We ran PET-OMAD-S+D3(BJ) (machine-learned potential) on Ba1 H1 Mg1 P1 (P6<sub>3</sub>mc, #186) (under biaxial strain of -2% in the (0001) plane) and found that its minimum optical phonon frequency ω<sub>min</sub> at the Γ point (imaginary modes negative) is 72.43 cm^-1.
We ran DFT-r2SCAN on D022 NbAl3 (I4/mmm) (-1.6% biaxial strain in the (110) plane) (remark: without LO-TO splitting) and found that its highest phonon wavenumber at q = 0 (without LO–TO splitting) is 395 cm^-1.
When Ba1 Sr1 Te2 (R-3m, #166) (under uniaxial strain of -1.5% in the [11-20] direction) is calculated with PBEsol+D3, the elastic strain energy is 1.001 meV/atom and the uniaxial normal stress (compression negative) is -0.612 GPa.
We ran PET-OMat-S (machine-learned potential) on LaCaAuAg (F-43m) and found that its minimum optical phonon frequency ω<sub>min</sub> at the Γ point (imaginary modes negative) is 45.62 cm^-1.
We ran r2SCAN+D3(BJ) on Pt1 S2 Se1 Sn1 Te1 (C2/m, #12) and found that its highest Γ-point phonon frequency of the simulation cell is 313.0 cm^-1 and its energy of mixing ΔE<sub>mix</sub> (reference states: SnPtS<sub>2</sub>Te<sub>2</sub> and SnPtS<sub>2</sub>Se<sub>2</sub>, both in space group P2/m) is -0.478 meV/atom.
We ran WC on PbHfO3 (R3m) (-1.5% biaxial strain in the (0001) plane) and found that its elastic strain energy is 5.909 meV/atom and its average of the two in-plane principal stresses (tension taken as positive) is -4.320 GPa.
When In1 Na1 Se1 Te1 (I2<sub>1</sub>2<sub>1</sub>2<sub>1</sub>, #24) is calculated with DFT-PBEsol, the E<sub>f</sub> is -0.6 eV/atom.
When N5 Ta4 Ti1 (P-6m2, #187) is calculated with DFT-r2SCAN, the E<sub>f</sub> is -1.4 eV/atom.
We ran ωB97X on RbAgTe (P-6m2) (on the lattice of CsAgTe) and found that its computed VBM–CBM gap is 5.0 eV.
We ran DFT-HSE06 on Al4 Cu5 W1 (P4/mmm, #123) (constrained to the WRu<sub>5</sub>Al<sub>4</sub> lattice) and found that its computed VBM–CBM gap is 0.0 eV.
We ran SevenNet-0 (machine-learned potential) on aluminum monoxycarbide (I-42d, #122) (remark: without LO-TO splitting) and found that its highest phonon wavenumber at q = 0 (without LO–TO splitting) is 801 cm^-1.
We ran MS0 on Al1 Hf1 Mg1 N4 Sc1 (P2/m, #10) and found that its cell volume per atom is 10 A^3/atom.
We ran r2SCAN+SOC on Hf1 Li2 Zn3 (P4/mmm, #123) and found that its computed VBM–CBM gap is 0.0 eV.
When HgBe3S2Se2 (Pmm2) (+1.6% biaxial strain in the (001) plane, other dimensions held) is calculated with evGW0@r2SCAN, the computed smallest direct gap is 2.779 eV.
When K4Se3S (P3m1) is calculated with DFT (LDA), the directionally averaged hole effective mass (harmonic mean) is 0.787 m_0.
We ran DFT (LDA) on AgCd2AlTe4 (I-42m) and found that its cell volume per atom is 31 A^3/atom.
We ran DFT-r2SCAN on Si1 V5 (Cmmm, #65) and found that its DOS near E<sub>F</sub> (about ±0.2 eV) is 0.839 states/eV per atom.
We ran PET-OMat-S (machine-learned potential) on Au1 C2 Rb1 (P4<sub>2</sub>/mmc, #131) and found that its E<sub>f</sub> is 0.1 eV/atom.
When Cs3 Cu1 Rb2 Sb2 (R-3m, #166) is calculated with DFT-PBEsol, the minimum optical phonon frequency ω<sub>min</sub> at the Γ point (imaginary modes negative) is 32.47 cm^-1, the average ε<sub>∞</sub> is 7.227 and the long-wavelength refractive index n<sub>∞</sub> averaged over polarisation directions is 2.688.
We ran DFT-r2SCAN on Ag1 Cd4 La1 Mg1 (P4/mmm, #123) and found that its E<sub>f</sub> is -0.2 eV/atom.
We ran DFT-r2SCAN on H6 Na1 Os1 Y1 (F-43m, #216) (P = 8 GPa) (remark: without LO-TO splitting) and found that its highest phonon wavenumber at q = 0 (without LO–TO splitting) is 2045 cm^-1.
We ran EAM (force field) on Al4 Fe1 Ni3 (P4/mmm, #123) (+2.4% (100) biaxial strain, out-of-plane dimension fixed) (remark: without LO-TO splitting) and found that its highest phonon wavenumber at q = 0 (without LO–TO splitting) is 258 cm^-1.
We ran PET-OMat-S (machine-learned potential) on Br1 I1 P2 Sr4 (R-3m, #166) and found that its minimum optical phonon frequency ω<sub>min</sub> at the Γ point (imaginary modes negative) is 33.70 cm^-1.
When Fe1 Ga1 Mn1 Ni1 (F-43m, #216) (P = 10 GPa) is calculated with DFT-PBEsol, the minimum optical phonon frequency ω<sub>min</sub> at the Γ point (imaginary modes negative) is 232.7 cm^-1.